First-principles data

Q: What does transition-state theory on rev-vdW-DF2//r2SCAN+rVV10 (no better than guessing on published processes) give for the initial uptake of SiH3Cl with no inhibitor on bare Si0.5Ge0.5(100), with buckled dimers (p(2×2)) versus amorphous SiO2 with 4.1 OH per nm² (precursor at 10 Pa) (remark: this method missed its lab check on sticking probabilities; first steps on ideal surfaces, not a film's selectivity; one patch of a glass that a learned potential made; the limits are for a further step that takes 1 s or no time; the slab has a lower form; this approach missed its lab check on selectivity; uptake on bare SiGe may be too low)?
A: The lower limit of log10 of the uptake rate on bare SiGe over that on SiO2 (400 °C) is 4.1, the lower limit of log10 of the uptake rate on bare SiGe over that on SiO2 (500 °C) is 2.1, the lower limit of log10 of the uptake rate on bare SiGe over that on SiO2 (600 °C) is 0.5, the upper limit of log10 of the uptake rate on bare SiGe over that on SiO2 (400 °C) is 8.4, the upper limit of log10 of the uptake rate on bare SiGe over that on SiO2 (500 °C) is 7.8 and the upper limit of log10 of the uptake rate on bare SiGe over that on SiO2 (600 °C) is 7.3.